Q: What does HSE06 ΔSCF on r2SCAN geometries give for a defect pair of an O vacancy defect and substitutional Zr on the Hf site in monoclinic HfO2 (charge +2, on the O site with 3 Hf at 2.04 to 2.14 Å, atom: Zr with 6 O at 2.03 to 2.21 Å, part of the defect) (remark: such values missed their lab check, which had only other elements)?
A: The Zr 3d core-level binding energy shift relative to substitutional Zr on the Hf site in charge state 0 is 0.63 eV.

Task: estimate the PBEsol ΔSCF on HSE06 geometries result for a Zr atom (bonded to 7 O at 2.04 to 2.36 Å; 0.3 Å into the amorphous ZrO2 from the interface) in a stack of bilayer of a-ZrO2 on top of a-SiO2 (remark: atoms' shifts narrowly missed their lab check; one small model of the interface).
Answer: Zr 3d CLS vs. mean BE inside a-ZrO2 0.68 eV, initial-state Zr 3d CLS (vs. a-ZrO2 interior average) 0.54 eV and Zr 3d binding-energy shift due to final-state effects (reference: average line inside the amorphous ZrO2 film) 0.14 eV

Task: estimate the PBEsol ΔSCF on HSE06 geometries result for a Zr atom (bonded to 6 O at 1.97 to 2.25 Å; 2.4 Å from the defect's centre; 1.1 Å into the orthorhombic Hf0.5Zr0.5O2 from the interface) at an O vacancy (charge +2; 0.3 Å into the orthorhombic Hf0.5Zr0.5O2 from the interface) in a stack of layer of (100)-oriented o-Hf0.5Zr0.5O2 with an amorphous SiO2 underlayer (remark: atoms' shifts narrowly missed their lab check; one small model of the interface; the alloy is an ordered stand-in; includes a wider rearrangement of the stack; atoms move off their sites; the defect has rebonded away from its first site).
Answer: core-level Zr 3d binding-energy shift (relative to the mean line inside the orthorhombic Hf0.5Zr0.5O2 without the defect) 0.48 eV, initial-state part of the Zr 3d shift (relative to the mean line inside the orthorhombic Hf0.5Zr0.5O2 without the defect) 0.32 eV and Zr 3d ΔBE, final-state part (ref. mean line inside defect-free o-Hf0.5Zr0.5O2) 0.16 eV

Q: What does PBEsol ΔSCF on r2SCAN geometries give for a Zr atom (bonded to 8 O at 2.07 to 2.50 Å; 4.0 Å from the defect's centre; 3.1 Å into the monoclinic ZrO2(010) from the electrode's outer plane) at C on O's site (0.8 Å outside the electrode's outer plane) in a stack of stack of ZrO2 (monoclinic, (010) orientation) between TiN(001) electrodes with its oxygen content raised by 5.5 atoms/nm² (remark: atoms' shifts narrowly missed their lab check; one small model of the interface; includes a wider rearrangement of the stack; atoms move off their sites; without the defect, a final state screened by an electron from the metal, up to 1 eV under the poorly screened one; a final state screened by an electron from the metal, up to 1 eV under the poorly screened one)?
A: The Zr 3d CLS vs. the same atom with the defect absent is 0.15 eV, the initial-state component of the Zr 3d CLS vs. the same atom in the defect-free cell is 0.20 eV and the final-state relaxation contribution to the Zr 3d BE shift vs. the same atom with no defect is -0.05 eV.